DFT results

## bond cleavage in HCHO* to yield CH<sub>2</sub>* and O* on Rh(111) with an acetylacetonate adlayer of 1.9 ligands nm⁻², 1.57 nm² cell, acac: acetylacetonate
r²SCAN+rVV10//rev-vdW-DF2 results
remark: the same calculation in rev-vdW-DF2 missed its lab check on clean surfaces' barriers; the slab's lower magnetic state isn't used
barrier height from the adsorbed reactant to the transition state: 1.17 eV
E<sub>TS</sub> − E(separately adsorbed products): 1.44 eV

## the reaction C2* → 2 C* on Ir(100)
optB88-vdW//rev-vdW-DF2 results
remark: the same calculation in rev-vdW-DF2 missed its lab check
barrier height from the adsorbed reactant to the transition state: 1.14 eV

## Mo(CH<sub>2</sub>CHCHCH<sub>2</sub>)<sub>3</sub>(a) → Mo(CH<sub>2</sub>CHCHCH<sub>2</sub>)<sub>2</sub>(CH<sub>2</sub>CHCHCH)(a) + H(a) on the Mo(110) surface with a preadsorbed hydrogen density of 11.4 atoms/nm², in-plane cell area 1.75 nm²
optB88-vdW//rev-vdW-DF2 results
remark: the same calculation in rev-vdW-DF2 missed its lab check on clean surfaces' barriers; the barrier may be far too high, as the path may not begin at the reactant's lowest pose
barrier height from the adsorbed reactant to the transition state: 1.10 eV
saddle-point energy with respect to the gaseous reactant: -1.62 eV